Simulation summary

| compound | space group | system | theory | remark | result |
|---|---|---|---|---|---|
| Y4SbAs3 | Pm-3m | - | PET-OMAD-S (machine-learned potential) | - | arithmetic mean of the Voigt and Reuss shear moduli 41.78 GPa; modulus of elasticity (Hill average) 103.4 GPa; highest Γ-point phonon frequency of the simulation cell 217.6 1/cm; energy relative to the composition-weighted average of YSb and YAs in their Fm-3m forms 43.79 meV per atom; VRH Poisson's ratio 0.237; polycrystalline longitudinal elastic wave velocity vl 4.566 km/s |
| Cd3 Se1 Te2 | I-4m2, #119 | - | PET-MAD-S 1.6+D3(BJ) (machine-learned potential) | - | volume 32 Å³ per atom |
| As2 Sc1 Si2 Zr1 | P4mm, #99 | - | HISS | - | average DOS within approximately ±0.2 eV of the Fermi level 0.365 states/eV per atom |
| Al1 Hf1 Ni1 Zn1 | P63mc, #186 | - | MACE-MPA-0 (machine-learned potential) | - | ΔHf -0.4 eV/atom |
| Rh | R-3m, #166 | - | DFT (LDA) | without LO-TO splitting | highest optical phonon frequency at Γ 244 1/cm |
| Al2 Ni1 Rh1 | I-4m2, #119 | - | DFT-HSE06 | - | ΔHf -0.8 eV/atom |
| Al4 Sr1 Y1 | F-43m, #216 | (110) in-plane biaxial strain of +1%, no out-of-plane cell relaxation | DFT-HSE06 | - | calculated VBM–CBM gap 0.0 eV |
| Ag2 K2 S4 Th1 | C2/m, #12 | under uniaxial strain of +1.6% in the [100] direction, other dimensions fixed | DFT-r2SCAN | - | calculated VBM–CBM gap 1.9 eV |
| Cl2 I1 Na1 | P63/mmc, #194 | - | DFT-PBEsol | - | volume 32 Å³ per atom |
| Ga1 Na1 O2 | I-42d, #122 | ε_biax = -3% in the (100) plane | DFT-PBEsol | - | static εr 7 |
| BaMgNF | P4/nmm | - | PET-MAD-S 1.6+D3(BJ) (machine-learned potential) | - | volume 17 Å³ per atom |
| TaTi2C | P63/mmc | on the lattice of TaMo2C | optB88-vdW | - | average DOS within approximately ±0.2 eV of the Fermi level 0.904 states/eV per atom |